Relaxed structures from a DFT study of SiFI3 adsorbed on Co/Si-terminated CoSi2(110)

They can include metastable forms and reference structures, such as a clean host or a free molecule. Learned potentials proposed many of the starting structures, and made any amorphous part.

A slab (Co30FI3Si61), relaxed in rev-vdW-DF2 with the first 54 atoms held:
95
Lattice="11.3475 0 0 -3.7825 10.6985 0 0 0 27.5" pbc="T T F"
Co 0 0 6
Si 6.935 0.446 6
Si 9.456 1.337 6
Co 5.043 1.783 6
Si 0.63 2.229 6
Si 3.152 3.12 6
Co -1.261 3.566 6
Si 5.674 4.012 6
Si 8.195 4.904 6
Co 3.783 5.349 6
Si -0.63 5.795 6
Si 1.891 6.687 6
Co -2.522 7.132 6
Si 4.413 7.578 6
Si 6.935 8.47 6
Co 2.522 8.915 6
Si -1.891 9.361 6
Si 0.63 10.253 6
Si 1.261 0.446 7.891
Co 8.195 0.892 7.891
Si 3.783 1.337 7.891
Si 6.304 2.229 7.891
Co 1.891 2.675 7.891
Si 8.826 3.12 7.891
Si 0 4.012 7.891
Co 6.935 4.458 7.891
Si 2.522 4.904 7.891
Si 5.043 5.795 7.891
Co 0.63 6.241 7.891
Si 7.565 6.687 7.891
Si -1.261 7.578 7.891
Co 5.674 8.024 7.891
Si 1.261 8.47 7.891
Si 3.782 9.361 7.891
Co -0.63 9.807 7.891
Si 6.304 10.253 7.891
Co 0 0 9.783
Si 6.935 0.446 9.783
Si 9.456 1.337 9.783
Co 5.043 1.783 9.783
Si 0.63 2.229 9.783
Si 3.152 3.12 9.783
Co -1.261 3.566 9.783
Si 5.674 4.012 9.783
Si 8.195 4.904 9.783
Co 3.783 5.349 9.783
Si -0.63 5.795 9.783
Si 1.891 6.687 9.783
Co -2.522 7.132 9.783
Si 4.413 7.578 9.783
Si 6.935 8.47 9.783
Co 2.522 8.915 9.783
Si -1.891 9.361 9.783
Si 0.63 10.253 9.783
Co 8.197 0.904 11.608
Co 6.946 4.457 11.588
Co 5.68 8.021 11.61
Si 1.248 0.441 11.685
Si 3.791 1.338 11.691
Si 6.302 2.235 11.7
Co 1.88 2.677 11.664
Si 8.851 3.121 11.734
Si -0.031 3.99 11.727
Si 2.539 4.897 11.685
Si 5.059 5.793 11.691
Co 0.616 6.239 11.724
Si 7.583 6.697 11.734
Si -1.303 7.58 11.729
Si 1.271 8.486 11.684
Si 3.794 9.37 11.681
Co -0.637 9.797 11.661
Si 6.307 10.257 11.681
Si 2.04 6.735 13.444
Si 0.613 2.208 13.519
Si 3.192 3.134 13.515
Si 8.079 4.859 13.524
Co 3.827 5.345 13.549
Si -0.715 5.769 13.471
Si 6.848 8.491 13.543
Co 2.553 8.944 13.543
Si -1.913 9.376 13.523
Si 0.67 10.267 13.518
Si 7.008 0.486 13.577
Si 9.396 1.264 13.55
Co 5.056 1.792 13.561
Si 5.764 4.032 13.595
Si 4.49 7.61 13.593
Co 7.558 10.697 13.56
Co 10.06 3.57 13.685
Co 8.802 7.112 13.687
I 9.733 3.283 16.345
I 8.363 7.133 16.342
I 0.99 6.383 16.872
Si -1.277 5.572 17.298
F -1.556 5.472 18.875

A slab (Co30FI3Si61), relaxed in rev-vdW-DF2 with the first 54 atoms held:
95
Lattice="11.3475 0 0 -3.7825 10.6985 0 0 0 27.5" pbc="T T F"
Co 0 0 6
Si 6.935 0.446 6
Si 9.456 1.337 6
Co 5.043 1.783 6
Si 0.63 2.229 6
Si 3.152 3.12 6
Co -1.261 3.566 6
Si 5.674 4.012 6
Si 8.195 4.904 6
Co 3.783 5.349 6
Si -0.63 5.795 6
Si 1.891 6.687 6
Co -2.522 7.132 6
Si 4.413 7.578 6
Si 6.935 8.47 6
Co 2.522 8.915 6
Si -1.891 9.361 6
Si 0.63 10.253 6
Si 1.261 0.446 7.891
Co 8.195 0.892 7.891
Si 3.783 1.337 7.891
Si 6.304 2.229 7.891
Co 1.891 2.675 7.891
Si 8.826 3.12 7.891
Si 0 4.012 7.891
Co 6.935 4.458 7.891
Si 2.522 4.904 7.891
Si 5.043 5.795 7.891
Co 0.63 6.241 7.891
Si 7.565 6.687 7.891
Si -1.261 7.578 7.891
Co 5.674 8.024 7.891
Si 1.261 8.47 7.891
Si 3.782 9.361 7.891
Co -0.63 9.807 7.891
Si 6.304 10.253 7.891
Co 0 0 9.783
Si 6.935 0.446 9.783
Si 9.456 1.337 9.783
Co 5.043 1.783 9.783
Si 0.63 2.229 9.783
Si 3.152 3.12 9.783
Co -1.261 3.566 9.783
Si 5.674 4.012 9.783
Si 8.195 4.904 9.783
Co 3.783 5.349 9.783
Si -0.63 5.795 9.783
Si 1.891 6.687 9.783
Co -2.522 7.132 9.783
Si 4.413 7.578 9.783
Si 6.935 8.47 9.783
Co 2.522 8.915 9.783
Si -1.891 9.361 9.783
Si 0.63 10.253 9.783
Co 8.197 0.888 11.596
Co 6.933 4.447 11.616
Co 5.658 8.03 11.609
Co -0.618 9.81 11.615
Si 1.256 0.418 11.699
Si 3.827 1.331 11.74
Si 6.285 2.218 11.737
Co 1.902 2.662 11.684
Si 8.828 3.113 11.697
Si -0.003 4.015 11.685
Si 2.528 4.907 11.676
Si 5.041 5.795 11.68
Co 0.63 6.26 11.677
Si 7.556 6.689 11.691
Si -1.286 7.596 11.699
Si 1.29 8.499 11.739
Si 3.754 9.354 11.74
Si 6.308 10.253 11.704
Si 7.066 0.489 13.528
Si 0.554 2.192 13.495
Si 3.216 3.149 13.489
Co 3.795 5.355 13.549
Si -0.709 5.781 13.5
Si 1.947 6.694 13.496
Si 9.408 1.296 13.599
Co 10.07 3.559 13.551
Si 5.727 4.058 13.551
Si 8.139 4.903 13.569
Co 8.791 7.161 13.56
Si 4.478 7.582 13.558
Si 6.837 8.434 13.577
Si -1.842 9.381 13.581
Si 0.538 10.218 13.553
Co 7.566 10.659 13.567
Co 5.081 1.739 13.688
Co 2.515 8.969 13.691
I 5.298 2.024 16.345
I 2.869 8.887 16.345
F -0.254 9.943 17.031
Si 1.219 10.462 17.378
I 1.483 10.556 19.807

A slab (Co30FI3Si61), relaxed in rev-vdW-DF2 with the first 54 atoms held:
95
Lattice="11.3475 0 0 -3.7825 10.6985 0 0 0 27.5" pbc="T T F"
Co 0 0 6
Si 6.935 0.446 6
Si 9.456 1.337 6
Co 5.043 1.783 6
Si 0.63 2.229 6
Si 3.152 3.12 6
Co -1.261 3.566 6
Si 5.674 4.012 6
Si 8.195 4.904 6
Co 3.783 5.349 6
Si -0.63 5.795 6
Si 1.891 6.687 6
Co -2.522 7.132 6
Si 4.413 7.578 6
Si 6.935 8.47 6
Co 2.522 8.915 6
Si -1.891 9.361 6
Si 0.63 10.253 6
Si 1.261 0.446 7.891
Co 8.195 0.892 7.891
Si 3.783 1.337 7.891
Si 6.304 2.229 7.891
Co 1.891 2.675 7.891
Si 8.826 3.12 7.891
Si 0 4.012 7.891
Co 6.935 4.458 7.891
Si 2.522 4.904 7.891
Si 5.043 5.795 7.891
Co 0.63 6.241 7.891
Si 7.565 6.687 7.891
Si -1.261 7.578 7.891
Co 5.674 8.024 7.891
Si 1.261 8.47 7.891
Si 3.782 9.361 7.891
Co -0.63 9.807 7.891
Si 6.304 10.253 7.891
Co 0 0 9.783
Si 6.935 0.446 9.783
Si 9.456 1.337 9.783
Co 5.043 1.783 9.783
Si 0.63 2.229 9.783
Si 3.152 3.12 9.783
Co -1.261 3.566 9.783
Si 5.674 4.012 9.783
Si 8.195 4.904 9.783
Co 3.783 5.349 9.783
Si -0.63 5.795 9.783
Si 1.891 6.687 9.783
Co -2.522 7.132 9.783
Si 4.413 7.578 9.783
Si 6.935 8.47 9.783
Co 2.522 8.915 9.783
Si -1.891 9.361 9.783
Si 0.63 10.253 9.783
Co 1.898 2.672 11.61
Co 0.632 6.254 11.608
Co -0.618 9.806 11.588
Si 1.276 0.443 11.691
Co 8.18 0.889 11.728
Si 3.799 1.347 11.734
Si 6.261 2.232 11.729
Si 8.834 3.138 11.683
Si 0.011 4.022 11.68
Co 6.927 4.448 11.659
Si 2.525 4.909 11.681
Si 5.03 5.79 11.687
Si 7.572 6.688 11.691
Si -1.265 7.584 11.7
Co 5.662 8.025 11.661
Si 1.286 8.471 11.735
Si 3.752 9.338 11.728
Si 6.321 10.243 11.685
Si 9.61 1.388 13.438
Si 6.844 0.418 13.468
Si 3.065 3.143 13.544
Co -1.23 3.597 13.542
Si 5.654 4.028 13.525
Si 8.231 4.917 13.521
Si 4.402 7.56 13.524
Si 6.967 8.48 13.52
Si 0.514 10.208 13.525
Co -3.738 10.692 13.548
Si 0.706 2.261 13.595
Co 3.775 5.348 13.561
Si -0.557 5.838 13.578
Si 1.833 6.613 13.55
Co -2.51 7.141 13.561
Si -1.802 9.38 13.595
Co 5.017 1.764 13.689
Co 2.494 8.918 13.686
I 4.582 1.784 16.342
I 2.169 8.632 16.346
I 8.56 1.034 16.828
Si 6.297 0.226 17.288
F 6.035 0.135 18.867

A slab (Co30FI3Si61), relaxed in rev-vdW-DF2 with the first 54 atoms held:
95
Lattice="11.3475 0 0 -3.7825 10.6985 0 0 0 27.5" pbc="T T F"
Co 0 0 6
Si 6.935 0.446 6
Si 9.456 1.337 6
Co 5.043 1.783 6
Si 0.63 2.229 6
Si 3.152 3.12 6
Co -1.261 3.566 6
Si 5.674 4.012 6
Si 8.195 4.904 6
Co 3.783 5.349 6
Si -0.63 5.795 6
Si 1.891 6.687 6
Co -2.522 7.132 6
Si 4.413 7.578 6
Si 6.935 8.47 6
Co 2.522 8.915 6
Si -1.891 9.361 6
Si 0.63 10.253 6
Si 1.261 0.446 7.891
Co 8.195 0.892 7.891
Si 3.783 1.337 7.891
Si 6.304 2.229 7.891
Co 1.891 2.675 7.891
Si 8.826 3.12 7.891
Si 0 4.012 7.891
Co 6.935 4.458 7.891
Si 2.522 4.904 7.891
Si 5.043 5.795 7.891
Co 0.63 6.241 7.891
Si 7.565 6.687 7.891
Si -1.261 7.578 7.891
Co 5.674 8.024 7.891
Si 1.261 8.47 7.891
Si 3.782 9.361 7.891
Co -0.63 9.807 7.891
Si 6.304 10.253 7.891
Co 0 0 9.783
Si 6.935 0.446 9.783
Si 9.456 1.337 9.783
Co 5.043 1.783 9.783
Si 0.63 2.229 9.783
Si 3.152 3.12 9.783
Co -1.261 3.566 9.783
Si 5.674 4.012 9.783
Si 8.195 4.904 9.783
Co 3.783 5.349 9.783
Si -0.63 5.795 9.783
Si 1.891 6.687 9.783
Co -2.522 7.132 9.783
Si 4.413 7.578 9.783
Si 6.935 8.47 9.783
Co 2.522 8.915 9.783
Si -1.891 9.361 9.783
Si 0.63 10.253 9.783
Co 8.183 0.888 11.615
Co 1.907 2.668 11.609
Co 0.631 6.252 11.615
Co -0.632 9.811 11.596
Si 1.257 0.446 11.704
Si 3.811 1.345 11.74
Si 6.275 2.199 11.739
Si 8.851 3.103 11.699
Si 0.009 4.01 11.691
Co 6.935 4.438 11.678
Si 2.523 4.903 11.679
Si 5.037 5.792 11.676
Si 7.567 6.684 11.684
Si -1.263 7.586 11.697
Co 5.662 8.037 11.683
Si 1.28 8.48 11.736
Si 3.738 9.368 11.74
Si 6.309 10.28 11.699
Si 5.618 4.004 13.497
Si 8.273 4.918 13.5
Co 3.769 5.343 13.548
Si 4.349 7.549 13.489
Si 7.011 8.506 13.496
Si 0.5 10.209 13.528
Co 0 0.039 13.567
Si 7.026 0.48 13.553
Si 9.407 1.317 13.581
Si 0.728 2.265 13.578
Si 3.087 3.116 13.558
Co -1.227 3.538 13.559
Si -0.573 5.796 13.571
Si 1.838 6.641 13.551
Co -2.505 7.139 13.55
Si -1.842 9.402 13.599
Co 5.05 1.73 13.691
Co 2.485 8.959 13.688
I 4.695 1.811 16.345
I 2.27 8.674 16.346
F 7.818 0.758 17.034
Si 6.345 0.237 17.379
I 6.079 0.143 19.808
